Q: What does DFT (PBE) give for Li<sub>6</sub>MnCl<sub>8</sub> (Fm-3m)?
A: The G<sub>H</sub> is 16.19 GPa, the isotropic Young's modulus in the Voigt–Reuss–Hill (VRH) scheme is 40.56 GPa, the elastic stiffness constant C<sub>11</sub> is 42.94 GPa, the elastic stiffness constant C<sub>12</sub> is 19.53 GPa, the elastic stiffness constant C<sub>44</sub> is 20.12 GPa and the highest zone-center phonon frequency of the computed cell is 380.4 cm⁻¹.

Q: What does PET-OMat-S (machine-learned potential) give for Ca<sub>2</sub>MgCdN<sub>2</sub>I<sub>2</sub> (Cmm2)?
A: The G<sub>H</sub> is 11.10 GPa, the isotropic Young's modulus in the Voigt–Reuss–Hill (VRH) scheme is 30.40 GPa, the highest zone-center phonon frequency of the computed cell is 513.1 cm⁻¹ and the Mg<sub>3</sub>CdN<sub>2</sub>I<sub>2</sub>–Ca<sub>3</sub>CdN<sub>2</sub>I<sub>2</sub> mixing energy (Cmm2 endmembers as reference) is 22.90 meV per atom.

Q: What does DFT-LDA give for CsNbO<sub>3</sub> (Pm-3m)?
A: The G<sub>H</sub> is 128.2 GPa, the isotropic Young's modulus in the Voigt–Reuss–Hill (VRH) scheme is 316.2 GPa, the elastic stiffness constant C<sub>11</sub> is 392.9 GPa, the elastic stiffness constant C<sub>12</sub> is 99.69 GPa, the elastic stiffness constant C<sub>44</sub> is 117.2 GPa and the polycrystalline Poisson's ratio ν (Hill average) is 0.233.

Q: What does MACE-MPA-0+D3(BJ) (machine-learned potential) give for IrCoSi2 (P21)?
A: The G<sub>H</sub> is 124.2 GPa, the isotropic Young's modulus in the Voigt–Reuss–Hill (VRH) scheme is 329.4 GPa, the polycrystalline Poisson's ratio ν (Hill average) is 0.326, the longitudinal wave velocity of the polycrystalline aggregate is 6.667 km s⁻¹, the polycrystalline transverse sound velocity is 3.389 km s⁻¹ and the Debye temperature from elastic constants is 496.8 K.

Task: estimate the MACE-MPA-0 (machine-learned potential) result for AuGaGeTe<sub>4</sub> (I-4).
Answer: G<sub>H</sub> 13.26 GPa, isotropic Young's modulus in the Voigt–Reuss–Hill (VRH) scheme 34.15 GPa, elastic stiffness constant C<sub>11</sub> 36.38 GPa, elastic stiffness constant C<sub>12</sub> 19.79 GPa, elastic stiffness constant C<sub>13</sub> 22.61 GPa and elastic stiffness constant C<sub>33</sub> 39.92 GPa

Task: estimate the GFN1-xTB (tight binding) result for Ge<sub>7</sub>Si<sub>5</sub> (P3m1).
Answer: G<sub>H</sub> 37.67 GPa, isotropic Young's modulus in the Voigt–Reuss–Hill (VRH) scheme 96.87 GPa, elastic stiffness constant C<sub>11</sub> 134.0 GPa, elastic stiffness constant C<sub>12</sub> 52.28 GPa and elastic stiffness constant C<sub>13</sub> 39.71 GPa

Task: estimate the PET-OMat-S (machine-learned potential) result for ordered Si<sub>0.125</sub>Ge<sub>0.875</sub> (P-43m).
Answer: G<sub>H</sub> 44.98 GPa, isotropic Young's modulus in the Voigt–Reuss–Hill (VRH) scheme 107.3 GPa, mixing energy relative to Si and Ge in the Fd-3m structure 9.880 meV per atom, polycrystalline Poisson's ratio ν (Hill average) 0.193, empirical Vickers hardness estimate 6.793 GPa and longitudinal wave velocity of the polycrystalline aggregate 4.984 km s⁻¹

Task: estimate the Stillinger-Weber (force field) result for CdHgZnTe<sub>3</sub> (Imm2).
Answer: G<sub>H</sub> 17.77 GPa, isotropic Young's modulus in the Voigt–Reuss–Hill (VRH) scheme 47.21 GPa, polycrystalline Poisson's ratio ν (Hill average) 0.328, longitudinal wave velocity of the polycrystalline aggregate 3.244 km s⁻¹, polycrystalline transverse sound velocity 1.641 km s⁻¹ and Debye temperature from elastic constants 172.7 K